r2SCAN+rVV10 gives monoclinic NiCo3Se8 [No. 12] a mean Bader charge (Ni) of 0.46 e, a mean Bader charge (Co) of 0.52 e and a mean Bader charge (Se) of -0.25 e.

r2SCAN gives rhombohedral Y3Ni8Pd [No. 160] a mean Bader charge (Y) of 1.57 e, a mean Bader charge (Ni) of -0.51 e and a mean Bader charge (Pd) of -0.63 e.